Computed values

With HSE06, we obtain for rock-salt ZnO a computed energy gap of 2.71 eV. Experiment gives ZnO (hexagonal) a band gap of 3.3 eV (298 K, direct, approximate).
Calculations on the (100) facet of ordered Ge0.5Si0.5O2 in Cmmm (6.1 Å thick film) with HSE06@PBE yield a computed energy gap of 5.24 eV.
With r²SCAN, we obtain for LiCuS in P4_2/mmc a computed energy gap of 0.77 eV. Experimentally, LiCuS (phase not stated) has an optical gap of 2.5 eV (forbidden direct transition assumed, sputtered film, optical transmission and reflection).
Calculations on a 2D sheet of Sb2Se3 in Pnma (N = 2 layers) with HSEsol yield a computed energy gap of 1.19 eV. In the lab, bulk Sb2Se3 (orthorhombic, Pnma) shows a band gap of 1.2 eV (0 K, approximate).
Calculations on BaAlSi in P-6m2 with revPBE+D3(BJ) yield a computed energy gap of 0.00 eV.
Calculations on a 2D sheet of AuBr in P4_2/ncm (1L) with PBE+D3 yield a computed energy gap of 2.21 eV.
Calculations on Hf2GeSiO8 in I-4 with PBE0@PBE yield a computed energy gap of 7.33 eV.
Calculations on Sc2BiAlO6 in R-3 with GW (G0W0 from PBE) yield a computed energy gap of 4.14 eV.
Calculations on VMoW2O10 in Cm with HSE03 yield a computed energy gap of 0.00 eV.
With PBE, we obtain for the (11-20) facet of HfAuGa in P-6m2 (8.9 Å thick film) a computed energy gap of 0.00 eV.
With HSE06@PBE, we obtain for a sheet of 2H-SnS2 in P-3m1 (3 layers) a computed energy gap of 2.25 eV. In the lab, SnS2 (P-3m1) shows a band gap of 2.27 eV (monolayer).
With r²SCAN, we obtain for ordered Pb2Sn0.5Ge0.5 in P4/mmm a computed energy gap of 0.00 eV.
Calculations on ordered CdS0.5Se0.5 in P3m1 with r2SCAN+D4 yield a computed energy gap of 1.13 eV.
With PBEsol, we obtain for the (001) facet of scheelite HfGeO4 (10.4 Å thick film) a computed energy gap of 3.75 eV.
Calculations on the (100) surface of Mg2SnSiN4 in I-4 (11.8 Å film) with PBE yield a computed energy gap of 0.00 eV.
With LDA (VWN), we obtain for Pd4SnPbGe2 in Cc a computed energy gap of 0.00 eV.